Simulation summary

| crystal | symmetry | system | method | result |
|---|---|---|---|---|
| PdSc2O4 | P4/ncc | - | r2SCAN meta-GGA | calculated density 5.33 g/cm3; energy above the lowest-energy combination of other phases 105 meV atom⁻¹; crystal binding energy relative to isolated atoms 6.18 eV atom⁻¹ |
| Sc2Au4ZnAl | P4/mmm | - | r2SCAN meta-GGA | B_0 125 GPa |
| Na3SbTeSe3 | R3m | (10-11) surface | r2SCAN+rVV10 | surface energy σ 0.34 J m⁻² |
| Nb4BN2 (0 2 3) | Cmcm | - | r2SCAN meta-GGA | work function φ 3.65 eV |
| Cr7N | C2/m | - | r2SCAN meta-GGA | largest site-resolved magnetic moment 2.60 Bohr magnetons; net magnetization 0.00 T; modulus of the electron spin polarization P(E_F) 0.00 % |
| AgCrVO4 | P1 | - | r2SCAN+U | E_f -1.86 eV atom⁻¹ |
| TlSbS2 | R-3m | - | r2SCAN+rVV10 | B_0 50 GPa |
| Ca2MnAsO6 | Cc | - | r2SCAN meta-GGA | largest site-resolved magnetic moment 3.20 Bohr magnetons; net magnetization 0.00 T; energy gain of the FM state over the most stable alternative spin configuration -18 meV per magnetic atom |
| La2CoSb3 | P21/m | - | a learned potential, on a structure that the potential relaxed and DFT didn't | volume after relaxation with a machine-learning interatomic potential instead of DFT 27.70 A^3/atom; MLFF formation energy E_form of the MLFF-optimised structure without DFT re-optimisation -0.925 eV atom⁻¹; machine-learned force field energy above the hull of competing phases (MLFF-optimised geometry, not optimised by DFT) 102 meV atom⁻¹ |
| Hg3Sb2Se3 | R3m | - | r2SCAN+D4 | E_f -0.11 eV atom⁻¹ |
| ThCrSiN | P4/nmm | - | r2SCAN meta-GGA | E_f -0.95 eV atom⁻¹ |
| HfInGa2 | P2/m | - | r2SCAN meta-GGA | E_f -0.35 eV atom⁻¹ |
| Ba3Sn2 | P43212 | - | r2SCAN meta-GGA | calculated density 5.36 g/cm3; energy above the lowest-energy combination of other phases -3 meV atom⁻¹; crystal binding energy relative to isolated atoms 3.33 eV atom⁻¹ |
| HgNi5O6 | R-3m | - | r2SCAN+U | B_0 185 GPa |
| LaVAl2 | Cmcm | - | r2SCAN meta-GGA | calculated density 4.49 g/cm3; energy above the lowest-energy combination of other phases 204 meV atom⁻¹; crystal binding energy relative to isolated atoms 4.18 eV atom⁻¹; DOS at E_F 0.26 per eV per atom |
| ZrMo2O5 | P-1 | - | r2SCAN meta-GGA | theoretical direct gap E_g^dir 1.05 eV |